Calculated properties

formula; symmetry; case; theory; remark; result
L12 TiIr₃; Pm3̄m; Nb substitutional on Ti, 1 out of 8; rMS-RPBEl; -; substitutional energy 0.29 eV
Ti-Ta-Cu compound TiTaCu; P4/nmm; (100) surface, film 8.0 angstroms in thickness; DFT-r2SCAN; -; "average distance from each atom to its closest neighbor 2.608 angstrom; extent of the slab's atomic coordinates along the surface normal 6.169 angstrom; minimum atomic pair distance r_min 2.493 angstrom"
Ir-Co compound Ir₂Co₅; R3̄m; (112̄0) surface, film 6.5 angstroms in thickness; DFT-r2SCAN; doubtful: it includes the strain energy of another functional's geometry; E_surf 2.50 J m-2
Pd2Co2Ni2Si2Ge; Pm; -; DFT-r2SCAN; doubtful: a missing or small moment may come from starting with too little spin, or none; cell volume per atom 12.2 Å3/atom
Na₂MgAlF₇ weberite; -; neutral F vacancy (next to 1 Al and 1 Mg), supercell of 44 atoms; r2SCAN+rVV10; -; "total spin moment per cell 1 μB; highest spin moment of any atom 0.062 μB"
barium nickel germanide (BaNiGe₂); P2₁/m; -; DFT-r2SCAN; -; DOS near EF (about ±0.4 eV) 0.575 states/eV per atom
Nb₂SC MAX phase; P6₃/mmc; -; DFT-PBEsol; -; cell volume per atom 13.4 Å3/atom
Mo8C3P; P422; -; DFT-r2SCAN; doubtful: the cell and its end members may not have kept one structure; mixing enthalpy with respect to I4/mcm Mo₂P and I4/mcm Mo₂C 51.96 meV/atom
ytterbium manganese germanide (YbMn₂Ge₂); I4/mmm; (100) surface, film 3.9 angstroms in thickness; DFT-PBEsol; -; vacuum work function 4.17 eV
Sn3Ge5C2; Imm2; -; DFT-r2SCAN; -; DOS near EF (about ±0.4 eV) 0.175 states/eV per atom
Pd-Sn compound PdSn; P6₃/mmc; (101̄0) surface, film 7.1 angstroms in thickness; DFT-HSE06; -; vacuum work function 4.30 eV
hexagonal InGaO₃; -; Ca substitutional on In, 1 out of 6; DFT (LDA); -; "total spin moment per cell 0.983 μB; highest spin moment of any atom 0.047 μB"
vanadium chromium sulfide (V₂CrS₆); C2/m; -; PBEsol+DMFT; -; "maximum long-time d-shell magnetic moment in the paramagnetic phase 2.570 μB; maximum instantaneous local moment of a d shell 2.948 μB"
infinite-layer SrCuO₂; P4/mmm; Fe substitutional on Cu, 1 out of 8; DFT-PBEsol; -; "DOS near EF (about ±0.4 eV) 0.195 states/eV per atom; spin polarization around the Fermi energy -6.84 %; total spin moment per cell 3.466 μB; highest spin moment of any atom 2.547 μB"
niobium tin sulfide (NbSn₃S₈); P3m1; Sb substitutional on S (site 3 of 8), 1 out of 24; DFT (LDA); -; DOS near EF (about ±0.4 eV) 0.306 states/eV per atom
niobium molybdenum tin sulfide (NbMoSn₂S₈); Pmm2; Ti substitutional on Sn (site 2 of 2), 1 out of 4; r2SCAN+rVV10; -; "cell parameter a 3.390 angstrom; cell length b 12.16 angstrom; lattice parameter c 6.018 angstrom; average nearest-neighbor distance at the 6-coordinate dopant site 2.498 angstrom; ΔV_atom/V_atom -2.736 %"
La-Au-Ag compound La₃Au₂Ag₃; P6̄2m; (101̄0) surface, film 6.4 angstroms in thickness; DFT-HSE06; doubtful: it includes the strain energy of another functional's geometry; E_surf 1.07 J m-2
Co-Pt-Ni-Al compound Co₂Pt₂NiAl; -; (010) slab, slab thickness of about 7 Å, indexed in the ordered cell, Al atoms nearest the surface replaced with Fe; DFT-r2SCAN; -; vacuum work function 4.76 eV
Mg₂Hg₃Zn₂SbTe₆; P1; pair in the close arrangement; r2SCAN+D4; doubtful: the cells may differ in a second way, such as a distortion that only some of them made, so their differences needn't come from the stated change; calculated largest energy gap near the Fermi level 0.624 eV
Pt-Ni compound Pt₃Ni; I4/mmm; (100) surface, film 5.7 angstroms in thickness; PET-OMat-S (machine-learned potential); -; E_surf 2.04 J m-2
Ta3WMo2; P4/mmm; (110) surface, 9.0 Å film; vdW-DF; doubtful: it includes the strain energy of another functional's geometry; E_surf 2.69 J m-2
Sr₂MgTeO₆; C2/m; Lu substitutional on Sr, 1 out of 6; DFT-HSE06; -; "calculated largest energy gap near the Fermi level 3.421 eV; calculated highest occupied to lowest unoccupied eigenvalue gap 0.000 eV"
iron(III) titanate; C2/c; Mn substitutional on Fe, 1 out of 8; r2SCAN+rVV10; -; "total spin moment per cell 1 μB; highest spin moment of any atom 3.864 μB"
ScGeBiTe4; R3m; sheet, 1 layer; MGGAC; doubtful; electron affinity (EA) 5.16 eV